DFT results

r2SCAN+U gives CoO8Ta2Zn2 [C2/c, no. 15] an effective mass of electrons of 4.20 m₀.
r2SCAN predicts that Cl2F4KTa [P42/mcm, no. 132] has an effective mass of electrons of 13.00 m₀.
r2SCAN+rVV10 gives As3SbSn2Zn2 [C2, no. 5] an effective mass of electrons of 0.03 m₀.
r2SCAN gives CsH3LiNa [Cmcm, no. 63] an effective mass of electrons of 0.50 m₀.
r2SCAN+rVV10 predicts that Bi2O4Sr [C2/m, no. 12] has an effective mass of electrons of 0.49 m₀.
r2SCAN+U+rVV10 predicts that Ag5CrBr8 [Cmmm] has an effective mass of electrons of 4.80 m₀.
r2SCAN+U predicts that Bi2FeMnO6 [P1, no. 1] has an effective mass of electrons of 2.60 m₀.
r2SCAN predicts that Na2RuTeO6 [R3] has an effective mass of electrons of 11.00 m₀.
r2SCAN+rVV10 gives C10H6AgNO2 [C2/c, no. 15] an effective mass of electrons of 4.90 m₀.
r2SCAN gives BaF5La [C2/c, no. 15] an effective mass of electrons of 44.00 m₀.
r2SCAN+rVV10 gives O2S [Aea2, no. 41] an effective mass of electrons of 2.40 m₀.
r2SCAN+rVV10 gives AuK5O2Pd [P4/mmm, no. 123] an effective mass of electrons of 0.65 m₀.
r2SCAN gives CaH6NaRh [F-43m, no. 216] an effective mass of electrons of 0.53 m₀.
r2SCAN+rVV10 gives K2MgSe4Sn [I-42m, no. 121] an effective mass of electrons of 0.45 m₀.
r2SCAN+rVV10 predicts that C10H17NO [P-1] has an effective mass of electrons of 9.40 m₀.
r2SCAN+rVV10 gives C17H17ClN2O [P-1, no. 2] an effective mass of electrons of 9.50 m₀.
r2SCAN+U predicts that F6NiSc [R-3, no. 148] has an effective mass of electrons of 22.00 m₀.
r2SCAN+rVV10 gives AgRbS3Th [Cmcm, no. 63] an effective mass of electrons of 1.40 m₀.
r2SCAN gives Ag3S4Sb [Pmn21, no. 31] an effective mass of electrons of 0.15 m₀.
r2SCAN+rVV10 gives Ag2I4LiNa [I-4, no. 82] an effective mass of electrons of 0.31 m₀.
r2SCAN+rVV10 predicts that RbS6Tl3U2 [C2/m, no. 12] has an effective mass of electrons of 35.00 m₀.
r2SCAN gives BaHgO2 [P6322, no. 182] an effective mass of electrons of 0.59 m₀.
r2SCAN+rVV10 gives BiEu4I5 [C2/m, no. 12] an effective mass of electrons of 0.37 m₀.
r2SCAN gives Cs4Rb3AgF8 [C2/m] an effective mass of electrons of 0.65 m₀.